Computed values

At the transition-state theory on optB88-vdW//r²SCAN+rVV10 level, the reaction Mo(CO)6 → Mo(CO)5* + CO* at a full inhibitor layer of 3-hexyne (bound by hexyne → C6H9* + ½ H2; 3.4 per nm²) on clean (110) surface of tungsten (1.48 nm² slab cell, gas phase at 10 Pa) (remark: not checked against measurements; a structure isn't fully relaxed; from a constrained structure, not a true saddle; other bonds change too; with estimated vibrations) shows a log10(k_−1/s⁻¹) for the reverse step at 250 °C of -0.9.
According to transition-state theory on rev-vdW-DF2//r²SCAN+rVV10, the reaction C5H9O2* + H2 → tBuCOOH + H* at a full inhibitor layer of pivalic acid (bound by tBuCOOH + NH2* → C5H9O2* + NH3; 3.4 per nm²) on amorphous Si3N4 with 4.3 NH2 and 4.3 NH per nm² (1.16 nm² cell, gas at 10 Pa) (remark: r2SCAN+rVV10 missed its lab check on layers' densities and losses; a higher saddle may lie on the way; its edge-sharing tetrahedra may be unusually reactive; one patch of a glass that a learned potential made; the slab has a lower form) has a log10(k_−1/s⁻¹) for the reverse step at 250 °C of -4.0 and a log10 of the reactive sticking coefficient at 250 °C of -21.2.
At the transition-state theory on optB88-vdW//r²SCAN+rVV10 level, the reaction [C4H10N]* + HfCp(NMe2)3 → NMe2* + [C4H10N]Hf(C5H5)(NMe2)2 (HfCp(NMe2)3 = (cyclopentadienyl)tris(dimethylamido)hafnium) at a full inhibitor layer of butylamine (bound by BuNH2 + OH* → C4H10N* + H2O; 4.2 per nm²), less one molecule per cell, on non-crystalline HfO₂ with 6.7 surface OH groups per square nanometer (1.19 nm² slab cell, gas phase at 10 Pa) (remark: not checked against measurements; from a constrained structure, not a true saddle; in the adsorbed product the ligand only bridges to the surface; one patch of a glass that a learned potential made; the constraint may raise the top; with estimated vibrations) shows a log10(k_−1/s⁻¹) for the reverse step at 250 °C of 9.6.
According to transition-state theory on HSE06-D3(BJ)//r²SCAN+rVV10, the reaction MoO2Cl2 → MoO2Cl* + Cl* on wurtzite CoO(0001) with 5.7 bridging OH per nm² (a model of cobalt's native oxide) (1.40 nm² cell, gas at 10 Pa) (remark: r2SCAN+rVV10 missed its lab check on sticking probabilities; other bonds change too) has a log10(k_−1/s⁻¹) for the reverse step at 250 °C of 5.9.
At the transition-state theory on r²SCAN+rVV10 level, the reaction N-H* + MoCl5 → N-MoCl4* + HCl on TiN(111) fully covered by NH groups sitting where the next N atoms would be (0.93 nm² slab cell, gas phase at 10 Pa) (remark: this method missed its lab check on sticking probabilities; a lower path may exist) shows a log10(k_−1/s⁻¹) for the reverse step at 250 °C of 10.9 and a log10 of the reactive sticking coefficient at 250 °C of 0.0.
According to transition-state theory on optB88-vdW//r²SCAN+rVV10, the reaction O-H* + SiH3Cl → O-SiH3* + HCl on non-crystalline Al₂O₃ with 7.2 surface OH groups per square nanometer (1.11 nm² slab cell, gas phase at 10 Pa) (remark: r2SCAN+rVV10 missed its lab check on sticking probabilities; a higher saddle may lie on the way; one patch of a glass that a learned potential made; other bonds change too; the saddle may be that of another motion; the slab has a lower form) has a log10(k_−1/s⁻¹) for the reverse step at 250 °C of 5.7 and a log10 of the reactive sticking coefficient at 250 °C of -2.9.
At the transition-state theory on optB88-vdW//r²SCAN+rVV10 level, the reaction [C2H5O]* + MoCl5 → Cl* + [C2H5O]MoCl4 at a full inhibitor layer of ethanol (bound by EtOH + OH* → C2H5O* + H2O; 4.7 per nm²) on non-crystalline Ta₂O₅ with 4.7 surface OH groups per square nanometer (1.27 nm² slab cell, gas phase at 10 Pa) (remark: not checked against measurements; a higher saddle may lie on the way; from a constrained structure, not a true saddle; in the adsorbed product the ligand only bridges to the surface; one patch of a glass that a learned potential made; the products lie above the transition state; the slab has a lower form; the top may be a constrained point on the way into the layer; with estimated vibrations) shows a log10(k_−1/s⁻¹) for the reverse step at 400 °C of 6.0.
At the transition-state theory on optB88-vdW//r²SCAN+rVV10 level, the reaction Hf(MeCp)2Me(OMe) → Hf(MeCp)2(OMe)* + Me* (Hf(MeCp)2Me(OMe) = methoxo(methyl)bis(methylcyclopentadienyl)hafnium) at a full inhibitor layer of butylphosphonic acid (bound by BuPO3H2 → PC4H10O3* + ½ H2; 5.4 per nm²) on clean (111) surface of copper (1.48 nm² slab cell, gas phase at 10 Pa) (remark: not checked against measurements; a product has no bond to the surface, and might desorb; a surface atom is drawn up, over an unknown barrier; from a constrained structure, not a true saddle; the inhibitors move aside, over an unknown barrier; the top may be a constrained point on the way into the layer; with estimated vibrations) shows a log10(k_−1/s⁻¹) for the reverse step at 250 °C of 8.6.